Calculated properties

crystal	symmetry	system	method	result
ordered Sc0.25Ga0.25Al0.5N	No. 65	-0.75% [100] uniaxial strain	PET-OMAD-S (machine-learned potential)	energy relative to the unstrained cell 0.648 meV/atom; uniaxial stress, positive in tension -3.072 GPa
ordered In0.5GaAl0.5NAs	No. 6	-	PET-OMat-S (machine-learned potential)	volume 17.9 Å³ per atom